{"formula": "amorphous gallium zinc oxide with an atomic Ga:Zn ratio of 2:1", "case": "Ga atom (bonded to 4 O; to 5 O without the defect; 2.14 Å from the defect) at an O vacancy (charge +2; the missing O was bonded to 2 Ga and 2 Zn; nearest metals Ga at 2.1 Å, Ga at 2.3 Å, Zn at 2.4 Å, Zn at 2.7 Å and Ga at 3.6 Å)", "xc": "LAK on r²SCAN geometries", "remark": "such values missed their lab check; a learned potential made the glass", "⁷¹Ga quadrupole coupling constant (C_Q) [MHz]": -13.8}
{"formula": "cubic Y2O3", "sg": "Ia-3", "case": "Bi on Y's site, on the Y site with 6 O neighbours at a mean 2.28 Å, net spin 0 μB at charge -2 and 1 μB at charge -3, in a metastable form at charge -3", "xc": "DD-r²SCAN", "remark": "one charge is never the lowest (negative U); such values missed their lab check", "E_abs for electron photoemission to the conduction band from q = -3 (vertical) [eV]": 2.07}
{"formula": "Al(CH3CH(CH2)CH3)3 adsorbed on Al-terminated θ-CuAl2(001) precovered with 2.7 (Cp) per nm²", "case": "slab area 1.83 × 10⁻¹⁴ cm² per cell", "xc": "optB88-vdW//rev-vdW-DF2", "remark": "the same calculation in rev-vdW-DF2 missed its lab check on clean surfaces; an adsorbed state may be short-lived; it binds differently on the clean surface", "adsorption energy difference from the bare surface (positive if weaker) [eV]": -0.06}
{"formula": "hafnium on the silicon site near the HfO2/silicon(001) interface", "case": "8.1 Å into the Si from interface 2, the lower (001) face of Si against HfO2, at a site bonded to 4 Si", "xc": "HISS", "remark": "one site in one model; includes a wider rearrangement of the stack; its depth differs with its charge", "trap energy E_T − E_V for the +2/0 transition, referenced to the Si valence band [eV]": 0.01}
{"formula": "O vacancy near the amorphous SiO2/β-Ga2O3(010) interface", "case": "3.7 Å into β-Ga2O3 from interface 1, site bonded to 3 Ga", "xc": "hybrid DFT (HSE06)", "remark": "one site in one model", "net spin magnetic moment in charge state 0 [μB]": 0.00, "d_min(Ga–Ga) across the vacancy, q = 0 [Å]": 2.58}
{"formula": "4-layer GaSe slab stacked AbbA BaaB AccA CaaC from bottom to top", "case": "bottom-up stacking notation, uppercase anions", "xc": "r²SCAN+rVV10", "separation of the closest atomic planes of layers 1 and 2 (numbered bottom to top) [Å]": 3.328, "separation of the closest atomic planes of layers 2 and 3 (numbered bottom to top) [Å]": 3.295, "separation of the closest atomic planes of layers 3 and 4 (numbered bottom to top) [Å]": 3.327}
{"formula": "hydroxylated α-Al2O3(0001) (15.3 bridging OH nm⁻²)", "case": "reaction O-WF5* + H2O → O-WF4(OH)* + HF (co-reactant's ligand exchange; following O-H* + WF6 → O-WF5* + HF; the grafted W is bonded to one O of the surface), simulation box cross-sectional area: 1.37 nm2", "xc": "r²SCAN+rVV10", "remark": "this method missed its lab check on barriers", "intrinsic activation energy (adsorbed state to transition state) [eV]": 0.94, "E(TS) − E(separated reactants) [eV]": 0.21}
{"formula": "ScAl", "sg": "Pm-3m", "case": "point defect Os_Sc, chemical potentials bounded by the elemental phases or spontaneous vacancy formation, competing compounds not considered", "xc": "optB86b-vdW on r²SCAN geometries", "remark": "not checked against measurements", "solution energy of Os under Sc-rich conditions, relative to bulk Os [eV]": 1.17, "solution energy of Os under Al-rich conditions, relative to bulk Os [eV]": 0.22}